Computed values

Compound  Case  Theory  Remark  Average bond length for the stretching mode [Å]
amorphous SiO2 slab bearing 4.1 OH per square nanometer of surface  band of the Si-O stretch of O bonded to Hf and Si (mixed with the bend of OH bonded to Si; 2 modes per cell) at the reacting site before the step O-H* + O-Hf(NEtMe)3* → (O)2Hf(NEtMe)2* + HNEtMe (earlier: Hf(NEtMe)4 binds at O-H and loses NEtMe as HNEtMe), 1.5 nm² supercell  rev-vdW-DF2  one small patch, and a learned potential made the glass  1.626